AgCuNiSn (Pmm2)
functional: PET-OMat-S (machine-learned potential)
remark: doubtful: it relaxed to a cell whose proportions differ from the given one's by over 8%
bulk modulus: 106 GPa

Na2LiSbO4 (P-6m2)
functional: SevenNet-0 (machine-learned potential)
bulk modulus: 54 GPa